Crystal	System	Theory	Remark	Change in adsorption energy from the clean surface (positive if weaker) [eV]
chd adsorbed on Ru(0001) precovered with 1.3 dmpd per nm²	1.59 nm² cell, chd: 1,3-cyclohexadiene, dmpd: 2,4-dimethylpentadienyl	rev-vdW-DF2	this method missed its lab check on clean surfaces; the clean surface's cell may differ in width	0.35
H2O2 adsorbed on the Ir(111) surface with 3.1 preadsorbed acetylacetonate ligands per nm²	1.61 nm² cell, acac: acetylacetonate	r²SCAN+rVV10//rev-vdW-DF2	the same calculation in rev-vdW-DF2 missed its lab check on clean surfaces; the layer has a lower arrangement that the search missed; the search may have missed a lower arrangement of the layer; the clean surface's cell may differ in width; it binds differently on the clean surface	0.27
NH2NH adsorbed on the Rh(111) surface with 1.9 preadsorbed EtCp ligands per nm²	1.57 nm² cell	r²SCAN+rVV10//rev-vdW-DF2	the same calculation in rev-vdW-DF2 missed its lab check on clean surfaces; the slab's lower magnetic state isn't used; the clean surface's cell may differ in width	0.61
Mo((CH3)3CN)2(N(CH3)2)2 adsorbed on Mo(110) precovered with 9.1 CO per nm²	1.75 nm² cell	optB88-vdW//rev-vdW-DF2	the same calculation in rev-vdW-DF2 missed its lab check on clean surfaces; it binds differently on the clean surface	3.26